- Ti<sub>2</sub>AuBe<sub>2</sub> (100) (No. 127): DFT (PBEsol) work function 3.77 eV
- Pt<sub>5</sub>Zn<sub>6</sub> (001) (No. 71): DFT (r2SCAN) work function 4.81 eV
- Ti3C2As (P63/mmc), (10-10) surface: DFT (PBEsol) work function 4.42 eV
- Hf<sub>2</sub>ZnSb<sub>3</sub> (111) (No. 115): DFT (r2SCAN) work function 4.47 eV
- ZrTi<sub>2</sub>S (011) (No. 63): DFT (r2SCAN) work function 4.06 eV
- Ta<sub>2</sub>Ni<sub>3</sub> (112) (No. 139): DFT (r2SCAN) work function 3.95 eV
- CuSbSe (Pmn21), (110) surface: DFT (r2SCAN) work function 4.71 eV
- La3ZnSi3 (Cmcm), (011) surface: DFT (r2SCAN) work function 2.59 eV
- Zr<sub>3</sub>Ga<sub>2</sub> (310) (No. 127): DFT (r2SCAN) work function 3.93 eV
- Ti6ZnGa (Pm-3), (211) surface: DFT (r2SCAN) work function 3.67 eV
- Th<sub>2</sub>Al (332) (No. 140): r2SCAN+rVV10 work function 3.55 eV
- Mn<sub>3</sub>Co<sub>4</sub>Si (11-20) (No. 166): DFT (r2SCAN) work function 4.50 eV